Calculated properties

r2SCAN+rVV10 on rev-vdW-DF2 geometries run on clean monoclinic HfO₂(001), ordered monolayer of the phosphonic acid C10H6F17O3P (R-PO(OH)2 → RPO3H* + H*, R = 1H,1H,2H,2H-perfluorodecyl, H* on a surface anion) (remark: not checked against measurements; a small difference, which magnifies errors; at one density or more, protons moved, so the layer isn't quite the equation's product; at one density or more, includes a rearrangement of the surface; at one density or more, the reference surface relaxed to a lower form) finished: grafting energy per additional molecule between grafting densities of 1.90 and 2.53 nm⁻² (negative = favourable) = -4.3 eV
ωB97M-V//r2SCAN+rVV10 run on methylated amorphous SiO₂ with 2.8 Si-CH₃/nm² and 1.4 OH/nm² (model of SiOCH), inhibitor layer of aniline (bound by aniline → C6H6N* + H*, opening a bond of the surface), 1.45 nm² supercell (remark: r2SCAN+rVV10 missed its lab check on layers' densities and losses; one patch of a glass that a learned potential made; sensitive to the site; the slab may have a lower form; this layer may not form) finished: mean reaction energy of the molecules added between 0 and 0.7 per nm² = -0.97 eV, mean reaction energy of the molecules added between 0.7 and 1.4 per nm² = -0.69 eV, mean reaction energy of the molecules added between 1.4 and 2.1 per nm² = -0.44 eV, mean reaction energy of the molecules added between 2.1 and 2.8 per nm² = -0.19 eV, mean reaction energy of the molecules added between 2.8 and 3.4 per nm² = -0.44 eV, mean reaction energy of the molecules added between 3.4 and 4.1 per nm² = -0.37 eV
optB88-vdW//r2SCAN+rVV10 run on clean copper (111) surface, inhibitor layer of benzotriazole (bound by benzotriazole → C6H4N3* + ½ H2), 1.48 nm² supercell (remark: r2SCAN+rVV10 missed its lab check on layers' densities and losses) finished: mean reaction energy of the molecules added between 0 and 0.7 per nm² = -0.81 eV, mean reaction energy of the molecules added between 0.7 and 1.3 per nm² = -1.06 eV, mean reaction energy of the molecules added between 1.3 and 2 per nm² = -1.14 eV, mean reaction energy of the molecules added between 2 and 2.7 per nm² = -1.17 eV, mean reaction energy of the molecules added between 2.7 and 3.4 per nm² = -1.26 eV, mean reaction energy of the molecules added between 3.4 and 4 per nm² = -1.35 eV
optB88-vdW//r2SCAN+rVV10 run on clean tungsten (110) surface, inhibitor layer of octylphosphonic acid (bound by OctPO3H2 → PC8H18O3* + ½ H2), 1.48 nm² supercell (remark: r2SCAN+rVV10 missed its lab check on layers' densities and losses; its electronic state is in doubt) finished: mean reaction energy of the molecules added between 4.7 and 5.4 per nm² = -2.40 eV, mean reaction energy of the molecules added between 5.4 and 6.1 per nm² = -0.59 eV
rev-vdW-DF2 run on bare (0001)-oriented α-Al₂O₃ substrate, ordered monolayer of the carboxylic acid C13H23F3O2 (R-COOH → RCOO* + H*, R = 12,12,12-trifluorododecyl, H* on a surface anion) (remark: not checked against measurements; a small difference, which magnifies errors; at one density or more, includes a rearrangement of the surface; at one density or more, a surface atom has sunk, which raises the work function, and another form may be as low) finished: grafting energy per additional molecule between grafting densities of 3.41 and 3.83 nm⁻² (negative = favourable) = -3.7 eV
optB88-vdW//r2SCAN+rVV10 run on clean molybdenum (110) surface, inhibitor layer of HCOOH (bound by HCOOH → CHO2* + ½ H2), 1.54 nm² supercell (remark: r2SCAN+rVV10 missed its lab check on layers' densities and losses) finished: mean reaction energy of the molecules added between 0 and 0.7 per nm² = -2.20 eV, mean reaction energy of the molecules added between 0.7 and 1.3 per nm² = -2.27 eV, mean reaction energy of the molecules added between 1.3 and 2 per nm² = -2.12 eV, mean reaction energy of the molecules added between 2 and 2.6 per nm² = -2.24 eV, mean reaction energy of the molecules added between 2.6 and 3.9 per nm² = -2.09 eV, mean reaction energy of the molecules added between 3.9 and 5.2 per nm² = -2.10 eV
rev-vdW-DF2//r2SCAN+rVV10 run on a-Si₃N₄ slab terminated by NH₂ (4.3 nm⁻²) and NH (4.3 nm⁻²), inhibitor layer of CF3C2H4SH (bound by CF3C2H4SH + NH2* → C3H4SF3* + NH3), 1.16 nm² supercell (remark: r2SCAN+rVV10 missed its lab check on layers' densities and losses; one patch of a glass that a learned potential made; the slab has a lower form; this layer may not form) finished: mean reaction energy of the molecules added between 0 and 0.9 per nm² = -0.42 eV, mean reaction energy of the molecules added between 0.9 and 1.7 per nm² = -0.35 eV, mean reaction energy of the molecules added between 1.7 and 2.6 per nm² = -0.37 eV, mean reaction energy of the molecules added between 2.6 and 3.4 per nm² = 0.01 eV, mean reaction energy of the molecules added between 3.4 and 4.3 per nm² = 0.48 eV
ωB97M-V//r2SCAN+rVV10 run on amorphous WO₃ slab with a surface OH density of 4.1 per nm², modeling the native oxide on tungsten, inhibitor layer of bis(dimethylamino)dimethylsilane (bound by SiMe2(NMe2)2 + 2 H* → SiC4H13N* + C2H7N), 1.46 nm² supercell (remark: r2SCAN+rVV10 missed its lab check on layers' densities and losses; one patch of a glass that a learned potential made; the first product reacted further) finished: mean reaction energy of the molecules added between 0 and 0.7 per nm² = -1.75 eV, mean reaction energy of the molecules added between 0.7 and 1.4 per nm² = -1.50 eV, mean reaction energy of the molecules added between 1.4 and 2 per nm² = -1.04 eV